First-principles data

We ran PBEsol on the band of the wag of NH2 bonded to Si (mixed with the Si-N stretch of NH2 bonded to Si; 4 modes per cell) on Si(100)-(2×1) surface made up of H–Si–Si–NH2 dimers with all NH2 groups on one side of the row (lateral cell size 1.2 nm²) (remark: not checked against measurements) and found that its IR intensity per cell with the field normal to the surface is 200 km/mol.
We ran PBEsol on the band of the bend of OH bonded to Si (the lower in wavenumber of 2 such; one mode per cell) at the reacting site before the step O-H* + O-Hf(NEtMe)3* → (O)2Hf(NEtMe)2* + HNEtMe (earlier: Hf(NEtMe)4 binds at O-H and loses NEtMe as HNEtMe) on amorphous SiO2 with 4.1 OH per nm² (1.5 nm² cell) (remark: not checked against measurements; one small patch, and a learned potential made the glass) and found that its IR intensity per cell with the field normal to the surface is 28 km/mol.